Compound, Case, Functional, Remark, Reactive adsorption energy from the gas (negative if exothermic) [eV]
H2S adsorbed on the bare a-HfO2 surface (a = amorphous), "coverage 0.84 per nm², reacted: split into SH (on Hf) and H (on O), 1 S-H bond opened", rev-vdW-DF2//r2SCAN+rVV10, "not checked against measurements; one small patch, and a learned potential made the glass; other products may be lower", -1.84
"atomic N adsorbed on chlorinated rutile TiO2(110), with 2.6 terminal Cl and 2.6 bridging Cl per nm²", "coverage 0.87 per nm², reacted: NCl (with Cl from the surface, on Ti)", r2SCAN+rVV10, not checked against measurements; depends on the slab's thickness; other products may be lower, -1.81
ClF3 on the bare RuAl(110) surface, "coverage 1.00 per nm², reacted: split into Cl (on Al and Ru), F (on Al and Ru) and 2 × F (on Al), 3 Cl-F bonds opened", vdW-DF2, the same calculation in r2SCAN+rVV10 missed its lab check, -11.23
SiH4 adsorbed on the bare a-Al2O3 surface (a = amorphous), "coverage 0.90 per nm², reacted: split into SiH3 (on O) and H (on Al), 1 Si-H bond opened", rev-vdW-DF2//r2SCAN+rVV10, "not checked against measurements; one small patch, and a learned potential made the glass; other products may be lower", -1.32
ZrCp(NMe2)3 adsorbed on bare amorphous InGaZnO4, "coverage 0.86 per nm², reacted: split into ZrC9H17N2 (on O and Zn) and C2H6N (on Ga), 1 Zr-N bond opened", HSE06-D3//r2SCAN+rVV10, "not checked against measurements; one small patch, and a learned potential made the glass; other products may be lower", -4.13
"CO/a-Si3N4 (4.3 NH2 nm⁻², 4.3 NH nm⁻²)", "coverage 0.86 per nm², reacted: its C on 1 N and 1 Si, inserted into a surface bond, and in the surface 1 Si-N bond opened", RPBE-D3//r2SCAN+rVV10, "not checked against measurements; one small patch, and a learned potential made the glass; the surface is metastable, as it has a lower form; other products may be lower", -0.76
"AlMe2(OiPr) adsorbed on bare NiSi(010), in the setting Pnma, whose b is the shortest axis", "coverage 0.44 per nm², reacted: split into AlC4H10O (on Ni and Si) and CH3 (on Si), 1 Al-C bond opened", vdW-DF2, "not checked against measurements; the thin slab distorts; counts from the monomer, though the vapour can be largely dimers; the surface is metastable, as it has a lower form; other products may be lower", -1.97
FNO adsorbed on bare Cu(111), "coverage 1.14 per nm², reacted: split into F (on Cu) and NO (on Cu), 1 F-N bond opened", vdW-DF2, the same calculation in r2SCAN+rVV10 missed its lab check, -1.68